Computed values

Crystal & Symmetry & Case & Method & Remark & Result \\
\hline
low-cristobalite SiO2(101) with 4.9 single silanol groups per square nanometre & - & reaction O-Hf(NEt2)3* → O-HfH(NEt2)2* + EtN=CHMe (β-hydride elimination; following O-H* + Hf(NEt2)4 → O-Hf(NEt2)3* + HNEt2; the grafted Hf is bonded to one O and one OH of the surface), 1.63 nm² simulation cell & HSE06-D3(BJ)//r²SCAN+rVV10 & not checked against measurements; other bonds change too & backward barrier from the adsorbed products 0.22 eV \\
bare tungsten(110) & - & MoCl5 adsorbed on a full inhibitor layer of benzenethiol (bound by PhSH → C6H5* + S* + ½ H2; 2.0 per nm²), 1.48 nm² supercell, gas pressure 10 Pa & transition-state theory on optB88-vdW//r²SCAN+rVV10 & not checked against measurements; the inhibitors move aside, over an unknown barrier; with estimated vibrations & log10 of the fractional coverage of physisorbed or chemisorbed intact molecules in equilibrium with the gas at 400 °C, not counting reactions -1.7 \\
Si(001)/Si4O5N2 interface & - & Si dangling bond (backed by three Si, a model of the Pb1 centre) with added SH near the interface, distance from interface 2 into the Si: 1.1 Å & TASK & one site in one model; one charge is only metastable; a lower structure may be missing; the passivant also bonds to other atoms; the same calculation in HSE06 missed its lab check & Et − Ev (+2/+1), Si -0.59 eV \\
fully strained (unrelaxed in-plane) epitaxial Nb layer on Au(111) & - & - & PBEsol & the same calculation in r2SCAN+rVV10 missed its lab check on wetting & ΔEf (ML 1) per atom vs. unstrained bulk metal, negative for wetting 0.78 eV; per-atom energy of added monolayer 2 with the unstrained bulk metal as zero -0.07 eV; per-atom energy of added monolayer 3 with the unstrained bulk metal as zero 0.13 eV; Δγ = (EML/sub − E_sub − N E_bulk)/A 1.74 J m-2; energy of the substrate-capped first monolayer relative to the uncapped overlayer, per film atom -0.90 eV \\
indium zinc oxide (amorphous, 1 In per 1 Zn) & - & In atom (neighbours O at 2.07, 2.12, 2.24, 2.29, 2.29 and 2.42 Å; nearest metal Zn at 3.14 Å; 4.12 Å from the defect) at an O vacancy (charge +1; the missing O was bonded to 1 In and 2 Zn; nearest metals Zn at 1.8 Å, In at 2.0 Å, Zn at 2.3 Å, Zn at 3.4 Å and Zn at 3.5 Å) & r2SCAN & not checked against measurements; a learned potential made the glass; this method's Ga and In couplings were 30 to 70% too small in two measured radicals; the isotropic part lacks core polarization; this form is never the stable one in HSE06 & isotropic part of the ¹¹⁵In hyperfine tensor 25.9 MHz; principal value of A(¹¹⁵In) with the smallest magnitude 24.2 MHz; second-strongest principal hyperfine coupling to the indium-115 nucleus 24.2 MHz; strongest principal hyperfine coupling to the indium-115 nucleus 29.4 MHz \\
amorphous In-Ga-Zn oxide (In:Ga:Zn = 1:1:4) & - & Zn atom (bonded to 4 O; 3.86 Å from the defect) at interstitial H (charge -1; as a hydroxyl; nearest metals Zn at 2.5 Å, Zn at 2.5 Å, Zn at 2.5 Å, Zn at 2.6 Å and Zn at 3.1 Å) & LAK on r²SCAN geometries & such values missed their lab check; a learned potential made the glass; metals trap two of the electrons, and in HSE06 such forms are almost never as stable as charge +1 & ⁶⁷Zn quadrupole coupling C_Q (eQV_zz/h) 20.0 MHz \\
CNH2(a) → CNH(a) + H(a) on the Rh(111) facet & - & - & non-spin-polarized r²SCAN+rVV10//rev-vdW-DF2 & the same calculation in rev-vdW-DF2 missed its lab check; these minima needn't be the lowest & activation barrier of the forward step, referenced to the local minimum just before the saddle point 1.390 eV; reverse reaction barrier, Eb,rev, from the minimum reached by downhill relaxation from the TS to the product side 1.003 eV \\
indium gallium oxide (amorphous, 1 In per 1 Ga) & - & Ga atom (neighbours O at 1.80, 1.83 and 1.86 Å; H at 1.70 Å; nearest metal Ga at 3.18 Å; 1.7 Å from the defect) at an O vacancy holding two H (charge +2; as one H on metal and a hydroxyl; the missing O was bonded to 1 In and 2 Ga; nearest metals Ga at 1.8 Å, Ga at 1.9 Å, In at 2.4 Å, Ga at 3.4 Å and In at 3.8 Å) & r2SCAN & such values missed their lab check; a learned potential made the glass; the sign means little, as η is near 1 & ⁷¹Ga QCC (C_Q) 24.4 MHz; η (EFG) 0.89 \\
cubic CoAl & Pm-3m & freestanding 4.99 nm thick membrane with (110) surface orientation, made, 25 monolayers & r²SCAN on rescaled PBEsol geometries & not checked against measurements & E − E_bulk per atom at 0 K 0.068 eV atom⁻¹; surface excess energy based on nominal area at 0 K 2.43 J m-2 \\
CuAu-ordered GaAlAs2 & P-4m2 & W on Al's site, an ordered alloy & r²SCAN with HSE06 band edges & - & ZPL (h⁺ capture at q = 0) 1.10 eV; reorganisation energy λ for hole capture by a centre of charge 0 0.07 eV; PL FWHM (300 K, hole capture, initial charge 0) 0.14 eV \\
zinc-blende SiC (3C, F-43m) with 3.7% Te substitution on the C sublattice (1.8×10²¹ dopants/cm³) & - & periodically doped with neutral impurities, r2SCAN cell parameters from before doping, excluding SOC & LAK on r²SCAN geometries & not checked against measurements; its carriers just fill a band of the ordered array, and might be free in a random alloy & scattering potential of the dopant for conduction electrons (product of cell volume and r.m.s. matrix element, wave vector change 0.96 Å⁻¹, 0.89 eV from the band edge) 170 eV Å³ \\
zinc-blende AlAs & F-43m & interstitial O atom, in the lowest-energy configuration along its migration path & PBEsol & a rival form or path lies close; not checked against measurements & trace of the relaxation volume tensor for q = -2, EF at the VBM 1.1 Å3; ΔV_rel (q = -2, EF = EC) 8.5 Å3 \\
cubic zinc-blende Al0.67Sc0.33N with 16.7% of the cations substituted by Y & - & zero stress, one Al24Sc16Y8N48 special quasirandom structure (SQS) & HSE06 on r²SCAN+rVV10 geometries & this method missed its lab check & calculated band gap (counting any defect levels) 3.5 eV \\
diamond cubic Si & - & interstitial Cl atom, defect charge of +1 & r2SCAN & such values missed their lab check; one k-point can split like atoms by about 0.3 eV; the frozen core may make Si's shifts 10 to 20% too large & initial-state Si 2p core-level binding-energy shift relative to the perfect crystal, averaged over 2 atoms 2.1 Å from the defect center 1.04 eV; initial-state Si 2p core-level binding-energy shift relative to the perfect crystal, averaged over 2 atoms 2.8 Å from the defect center 0.36 eV; initial-state Si 2p core-level binding-energy shift relative to the perfect crystal (single atom 3.2 Å from the defect center, lower value of the 2 inequivalent sites at that distance) 0.29 eV; initial-state Si 2p core-level binding energy shift relative to the pristine crystal for an atom 3.2 Å from the defect center (higher value of 2 inequivalent site types at that distance) 0.38 eV; initial-state Si 2p core-level binding-energy shift relative to the perfect crystal (single atom 3.3 Å from the defect center, lower value of the 2 inequivalent sites at that distance) 0.30 eV; initial-state Si 2p core-level binding energy shift relative to the pristine crystal for an atom 3.3 Å from the defect center (higher value of 2 inequivalent site types at that distance) 0.38 eV \\
ZrN & Fm-3m & Cu migration by the vacancy mechanism, on Zr's site, paired with a vacancy of Zr & r2SCAN & this method missed its lab check & activation energy of diffusion at a fixed vacancy concentration 2.88 eV \\
a free-standing (110) film of 6 cation layers cut from tetragonal (P42/nmc) ZrO2 & - & indexed on a 3.6 × 3.6 × 5.2 Å cell, bare & r²SCAN+rVV10 & the same calculation in HSE06 missed its lab check; it may have no barrier to the lower form; only metastable; the k-mesh can miss a band edge & ionisation potential from the bulk valence band maximum averaged over the two faces 8.09 eV \\
gas-phase dissociative electron attachment e⁻ + PGMEA → CH3CHOC(O)CH3⁻ + CH2OMe & - & parent molecule: 1-methoxy-2-propyl acetate & r²SCAN-D4//ωB97X-D3(BJ) & not checked against measurements & thermochemical onset at 0 K 2.97 eV \\
reaction Co(CH3N(CH3)CH2CHN(CH3)CH3)Cl* → Co(CH3N(CH3)CH2CHN(CH3)CH3)* + Cl* on Co(0001) & - & - & harmonic transition-state theory on r²SCAN+rVV10//rev-vdW-DF2 & the same calculation in rev-vdW-DF2 missed its lab check on barriers; its magnetic state may differ from rev-vdW-DF2's & log10 of the forward rate constant in s⁻¹ at 200 °C 10.9; log10 of the forward rate constant in s⁻¹ at 300 °C 11.2; log10 of the forward rate constant in s⁻¹ at 400 °C 11.4; log10 of the reverse rate coefficient in s⁻¹ per surface site at 300 °C, for unit coverages of the reacting species 10.1 \\
N_i in an amorphous-SiO2 stack bounded by Mo(110) electrodes, with 1.8 more O atoms per nm² & - & 8.9×10¹³ defects/cm² in the electrode's outermost atomic layer at interface 1 & PBEsol & one site in one model & QTAIM atomic charge of N -1.34 e \\
diamond (C) & - & diffusion of C-site Sn via C vacancies, path: the lowest for long-range travel, charge -2 & PBEsol & depends on the cell's size; the same calculation in r2SCAN missed its lab check & volume of migration, defined as +∂Em/∂p 5.8 Å3; lowest slope of migration energy vs. tensile biaxial strain in the (001) plane among hop orientations -478 meV/%; strain derivative of the migration barrier for biaxial strain in the (001) plane (tensile positive), maximum over orientations 104 meV/%; lowest (signed) strain coefficient of the migration energy among orientations, under uniaxial tension along [110] -236 meV/%; maximum strain derivative of the migration barrier over orientations, uniaxial stress along [110] (tensile strain positive) 330 meV/% \\
3C-SiC & F-43m & Br on C's site, charge +3 & PBEsol & from a small supercell, whose images affect the defect strongly & Br self-force constant (same in all directions) 13.9 eV/Å² \\
amorphous In-Ga-Zn oxide (In:Ga:Zn = 2:1:1) & - & Zn atom (bonded to 5 O; to 4 O without the defect; 3.45 Å from the defect) at interstitial H (charge -1; as a hydroxyl; nearest metals In at 2.7 Å, In at 2.8 Å, In at 2.9 Å, Ga at 2.9 Å and Ga at 2.9 Å) & LAK on r²SCAN geometries & such values missed their lab check; a learned potential made the glass; metals trap two of the electrons, and in HSE06 such forms are almost never as stable as charge +1; includes a lasting rearrangement of the glass & ⁶⁷Zn quadrupole coupling C_Q (eQV_zz/h) -22.2 MHz \\
gas-phase dissociative ionization e⁻ + Ta(NtBu)Br → TaBr⁺ + NtBu + 2 e⁻ & - & - & PBE0-D3(BJ)//ωB97X-D3(BJ) & not checked against measurements; a ground state's spin is unsure & thermochemical onset at 0 K 13.19 eV \\
monoclinic CrP2 & C2/m & r2SCAN-relaxed structure, b < c < a & HSE06 + Boltzmann transport with a constant relaxation time & the same calculation in r2SCAN missed its lab check on Hall coefficients for a constant mean free path; a component's sign depends on the scattering that is assumed; so anisotropic that a polycrystal's value can lie far from the mean & directional mean of the ordinary Hall coefficient for ωcτ ≪ 1 at 295 K (RH < 0 for electrons) -25.5 ×10⁻¹⁰ m³/C \\